Relaxed structures from a DFT study of these cases:
- the reaction Ge(HCOO)3* + HCOOH(g) → Ge(HCOO)4* + H* (on O) at a top Ge atom (originally bonded to 5 O) on bare rutile GeO2(110)
- the reaction Ge(HCOO)4* + 4 H* (on O) → Ge vacancy holding 4 H + Ge(HCOO)4(g) at a top Ge atom (originally bonded to 5 O) on bare rutile GeO2(110)
- the reaction Ge* + 4 HCOOH(g) → Ge vacancy holding 4 H + Ge(HCOO)4(g) at a top Ge atom (originally bonded to 5 O) on bare rutile GeO2(110)
- the etch reaction GeO2(s) + 4 HCOOH(g) → Ge(HCOO)4(g) + 2 H2O(g) of bulk GeO2 (P42/mnm)
- a top Ge atom (originally bonded to 5 O) carrying 3 HCOO (the surface has 3 H on its O atoms) on bare rutile GeO2(110)
- a top Ge atom (originally bonded to 5 O) carrying 4 HCOO (the surface has 4 H on its O atoms) on bare rutile GeO2(110)

They can include metastable forms and reference structures, such as a clean host or a free molecule. Learned potentials proposed many of the starting structures, and made any amorphous part.

A slab (Ge63H4O128), relaxed in r2SCAN+rVV10 with the first 96 atoms held:
195
Lattice="13.0533 0 0 -5.9274 10.9367 0 0 0 32.5" pbc="T T F"
O 6.525 0 6
O 9.047 1.367 6
O 11.57 2.734 6
O 1.039 4.101 6
O 3.561 5.469 6
O 6.084 6.836 6
O 8.606 8.203 6
O -1.925 9.57 6
Ge 7.786 0.684 7.066
Ge 10.309 2.051 7.066
Ge -0.222 3.418 7.066
Ge 2.3 4.785 7.066
Ge 4.822 6.152 7.066
Ge 7.345 7.519 7.066
Ge -3.186 8.886 7.066
Ge -0.664 10.253 7.066
O 11.24 0.332 7.162
O 4.332 1.034 7.163
O 0.709 1.699 7.162
O 6.855 2.402 7.163
O 3.231 3.066 7.162
O 9.377 3.769 7.163
O 5.753 4.434 7.162
O -1.154 5.136 7.163
O 8.276 5.801 7.162
O 1.369 6.503 7.163
O -2.255 7.168 7.162
O 3.891 7.87 7.163
O 0.267 8.535 7.162
O 6.414 9.237 7.163
O 2.79 9.902 7.162
O -4.117 10.604 7.163
Ge 13.052 0 7.459
Ge 2.521 1.367 7.459
Ge 5.043 2.734 7.459
Ge 7.566 4.101 7.459
Ge 10.088 5.468 7.459
Ge -0.443 6.835 7.459
Ge 2.079 8.203 7.459
Ge 4.602 9.57 7.459
O 6.525 0 8.44
O 9.047 1.367 8.44
O 11.569 2.734 8.44
O 1.038 4.101 8.44
O 3.561 5.468 8.44
O 6.083 6.835 8.44
O 8.606 8.202 8.44
O -1.925 9.569 8.44
O 13.051 0 9.256
O 2.52 1.367 9.256
O 5.043 2.734 9.256
O 7.565 4.101 9.256
O 10.087 5.468 9.256
O -0.444 6.836 9.256
O 2.079 8.203 9.256
O 4.601 9.57 9.256
Ge 6.524 0 10.282
Ge 9.046 1.367 10.282
Ge 11.569 2.734 10.282
Ge 1.038 4.101 10.282
Ge 3.56 5.468 10.282
Ge 6.083 6.835 10.282
Ge 8.605 8.202 10.282
Ge -1.926 9.569 10.282
O 4.682 0.388 10.39
O 10.889 0.978 10.391
O 7.204 1.756 10.39
O 0.358 2.345 10.391
O 9.727 3.123 10.39
O 2.88 3.713 10.391
O -0.804 4.49 10.39
O 5.403 5.08 10.391
O 1.718 5.857 10.39
O 7.925 6.447 10.391
O 4.241 7.224 10.39
O -2.606 7.814 10.391
O 6.763 8.591 10.39
O -0.083 9.181 10.391
O -3.768 9.958 10.39
O 2.439 10.548 10.391
Ge 1.259 0.683 10.512
Ge 3.781 2.051 10.512
Ge 6.304 3.418 10.512
Ge 8.826 4.785 10.512
Ge -1.705 6.152 10.512
Ge 0.818 7.519 10.512
Ge 3.34 8.886 10.512
Ge 5.862 10.253 10.512
O 13.051 0 11.677
O 2.52 1.367 11.677
O 5.043 2.734 11.677
O 7.565 4.101 11.677
O 10.087 5.468 11.677
O -0.444 6.835 11.677
O 2.079 8.202 11.677
O 4.601 9.569 11.677
O 9.043 1.372 12.249
O 1.041 4.106 12.245
O 8.598 8.202 12.248
O -1.933 9.57 12.247
O 6.521 0.005 12.252
O 11.565 2.737 12.252
O 3.568 5.476 12.252
O 6.086 6.835 12.258
Ge 7.783 0.684 13.414
Ge 10.307 2.053 13.417
Ge -0.219 3.42 13.416
Ge 2.303 4.788 13.414
Ge 4.82 6.168 13.436
Ge 7.348 7.523 13.436
Ge -3.194 8.881 13.425
Ge -0.674 10.251 13.415
O 11.202 0.389 13.537
O 4.362 0.981 13.531
O 0.683 1.763 13.515
O 6.885 2.355 13.55
O 3.204 3.121 13.526
O -1.12 5.079 13.529
O 1.395 6.449 13.534
O -2.283 7.218 13.524
O 0.229 8.591 13.519
O 2.759 9.961 13.533
O -4.088 10.555 13.535
Ge 0.002 0.01 13.625
Ge 2.521 1.369 13.65
Ge 5.038 2.737 13.618
O 9.398 3.712 13.55
O 5.734 4.496 13.558
Ge -2.961 5.47 13.627
O 8.241 5.842 13.555
O 3.916 7.83 13.556
Ge 2.065 8.205 13.622
O 6.431 9.193 13.558
Ge 4.594 9.582 13.643
Ge 7.564 4.105 13.653
Ge -0.447 6.835 13.652
O 9.044 1.363 14.664
O 11.568 2.728 14.674
O 1.045 4.095 14.663
O 3.564 5.459 14.667
O 6.097 6.83 14.69
O 8.613 8.189 14.663
O -1.928 9.567 14.663
O 0.599 10.935 14.672
H 5.876 7.436 15.44
O 0.006 0.076 15.453
O 2.522 1.387 15.497
O 5.035 2.714 15.461
O 7.567 4.08 15.55
O -2.927 5.454 15.462
O -0.455 6.845 15.496
O 2.025 8.221 15.455
O 4.582 9.577 15.523
Ge 9.067 1.344 16.458
Ge 11.566 2.73 16.477
Ge 1.041 4.102 16.464
Ge 3.545 5.547 16.472
Ge 8.498 8.127 16.491
Ge -1.968 9.556 16.465
Ge 0.596 10.909 16.47
O 4.707 0.327 16.747
O -0.77 4.434 16.744
O 1.701 5.806 16.745
O 6.802 8.604 16.692
Ge 5.99 10.209 16.747
O 10.864 1.001 16.767
O 7.245 1.692 16.761
O 0.335 2.406 16.772
O 9.741 3.058 16.764
Ge 6.256 3.35 16.752
O 2.862 3.801 16.773
Ge 8.868 4.914 16.775
O 5.322 5.025 16.841
H 5.903 5.812 16.808
O 7.964 6.471 16.844
O 4.18 7.154 16.774
O -2.649 7.864 16.76
Ge 3.304 8.756 16.756
O -0.138 9.23 16.761
O -3.748 9.903 16.753
O 2.425 10.587 16.77
Ge 1.283 0.677 16.878
Ge 3.765 2.048 16.869
Ge -1.699 6.171 16.88
Ge 0.781 7.516 16.876
O -0.021 0.044 17.923
O 5.077 2.679 17.916
O -2.908 5.388 17.936
O 2.034 8.249 17.919
O 2.524 1.381 17.954
O 7.587 4.04 17.964
O -0.455 6.839 17.963
O 4.602 9.553 17.95
H 4.973 8.878 18.536
H 7.258 4.603 18.676
